First-principles data

Crystal & Symmetry & Case & Theory & Remark & Result \\
\hline
monoclinic Li$_{2}$Ti$_{6}$O$_{13}$ & C2/m, monoclinic & N$_\text{O}$ center (site 2 of 7), 7.69% N doping & rSCAN & - & total magnetic moment per cell 1 μ_B; largest local magnetic moment (spin contribution) 0.288 μ_B \\
tetragonal Fe$_{2}$NiAs & I4/mmm, tetragonal & (1 0 0) slab, t$_{film}$ = 3.5 Å & r²SCAN+SOC & - & surface formation energy 1.51 J/m2 \\
monoclinic In$_{5}$NP$_{4}$ & Cm, monoclinic & neutral Vac$_\text{P}$ center (site 3 of 4), vs. pure elements, 30 atoms/cell & r²SCAN & - & E$_{f}$ 2.45 eV \\
rhombohedral Ga$_{4}$Al$_{3}$Sb$_{7}$ & R3, rhombohedral & Ge$_\text{Ga}$ center (site 2 of 2), 1 of 8 replaced & HSE06 & - & computed widest band gap in the vicinity of the Fermi level 0.845 eV; computed ε(lowest unoccupied) − ε(highest occupied) 0.000 eV \\
A15 Ti3Ir & Pm-3n & Sb substituting for Ti, 1 in 24 & r²SCAN+SOC & - & N(E) within ~0.4 eV of E$_{F}$ 1.156 states/eV per atom \\
Sr3CaS4 & P4/mmm & (110) surface, 11.8 Å film & r²SCAN & - & surface formation energy 0.45 J/m2 \\
monoclinic Ti$_{3}$NbGe$_{5}$Si$_{3}$ & P2, monoclinic & neutral Vac$_\text{Ge}$ center (next to 5 Ge, 2 Nb and 3 Ti), vs. pure elements, 36 atoms/cell & PBEsol & - & E$_{f}$ 1.93 eV \\
orthorhombic NbTe$_{5}$ & Cmcm, orthorhombic & - & r²SCAN+D3(BJ) & - & lattice parameter a 3.806 Å; length of lattice vector b 14.43 Å; lattice constant c 13.89 Å \\
ZrRhAs & Pnma & (010) surface, 3.9 Å film & r²SCAN+D3(BJ)+SOC & - & vacuum work function 4.17 eV \\
PtBi2Se & R-3m & (11-20) surface, 7.9 Å film & HSE06 & - & N(E) within ~0.2 eV of E$_{F}$ 0.456 states/eV per atom \\
TiAl2 & I41/amd & Ag substituting for Ti, 1 in 8 & r²SCAN & - & substitution energy E$_{sub}$ 1.85 eV \\
tetragonal MoCoPt$_{14}$ & P4/mmm, tetragonal & neutral Vac$_\text{Pt}$ center (site 3 of 5), vs. pure elements, 32 atoms/cell & PBEsol & - & E$_{f}$ 1.78 eV \\
tetragonal FePt$_{2}$Ga & I4/mmm, tetragonal & - & PBEsol & - & lowest zone-center optical phonon frequency (negative if imaginary) 86.74 cm-1 \\
tetragonal TiCoNiZn & I$\bar{4}$m2, tetragonal & Ir$_\text{Co}$ center, 1 of 8 replaced & mBEEF & doubtful: it includes the strain energy of another functional's geometry & substitution energy E$_{sub}$ -0.79 eV \\
tetragonal SnGe$_{2}$Si$_{5}$ & P$\bar{4}$2m, tetragonal & - & HSE06 & - & computed widest band gap in the vicinity of the Fermi level 0.718 eV; computed ε(lowest unoccupied) − ε(highest occupied) 0.718 eV \\
rhombohedral ScCd$_{3}$InO$_{6}$ & R3m, rhombohedral & neutral Cd$_\text{i}$ center, 44-atom simulation cell & r²SCAN & - & largest host-atom relaxation distance 1.311 Å \\